* WMoSSe3 (P21/m), sheet, 1 layer: HSE06+D3 calculated bandgap 2.17 eV
* Rh3Ni2CuAl6 (C2/m), (001) facet, 18.7-Å-thick slab: HSE06 calculated bandgap 0.00 eV
* Ba3MgAg2 (P4/mmm), Cu_Ag, substitution level 1/8: HSE06 density of states N(E) averaged over approximately EF ± 0.4 eV 0.803 states/eV per atom
* Hf4Ru5Sn (P4/mmm): MACE-MPA-0 (machine-learned potential) ΔHf -0.69 eV atom⁻¹